Ba$_2$Au$_4$Ge$_3$Sb in P$\bar{4}$m2 was studied in r²SCAN, where its DOS at E$_F$ with SOC equals 0.46 per eV per atom.

Sr$_5$Ga$_2$Sn$_5$ in C2/m was studied in r²SCAN, where its DOS at E$_F$ with SOC equals 0.40 per eV per atom.

Within r²SCAN, NiPd$_{12}$Pt$_3$ in P4/mmm is found to have a DOS at E$_F$ with SOC of 1.36 per eV per atom.

Within r²SCAN, FeRuPtAl in F$\bar{4}$3m is found to have a DOS at E$_F$ with SOC of 0.37 per eV per atom and a cohesive energy with SOC of 5.44 eV atom⁻¹.

Within r²SCAN, Hf$_3$CuO in Cmcm is found to have a DOS at E$_F$ with SOC of 0.76 per eV per atom and a cohesive energy with SOC of 6.17 eV atom⁻¹.

Au2ZnIn in P21/m was studied in r²SCAN, where its DOS at E$_F$ with SOC equals 0.34 per eV per atom.

Within r²SCAN, WRu6Al5 in Cmmm is found to have a DOS at E$_F$ with SOC of 0.53 per eV per atom and a cohesive energy with SOC of 5.87 eV atom⁻¹.

Within r2SCAN+rVV10, BaSn5Te7 in Cmcm is found to have a DOS at E$_F$ with SOC of 0.46 per eV per atom.

Cs$_2$Au$_2$Si in C2/c was studied in r²SCAN, where its DOS at E$_F$ with SOC equals 0.31 per eV per atom.

Within r2SCAN+rVV10, Ba2IrN in I-42d is found to have a DOS at E$_F$ with SOC of 0.55 per eV per atom.

Within r²SCAN, Ca$_2$Pt$_7$CuP$_3$ in I$\bar{4}$m2 is found to have a DOS at E$_F$ with SOC of 0.35 per eV per atom and a cohesive energy with SOC of 4.99 eV atom⁻¹.

Within r2SCAN+rVV10, InSn3Bi in P21/m is found to have a DOS at E$_F$ with SOC of 0.47 per eV per atom.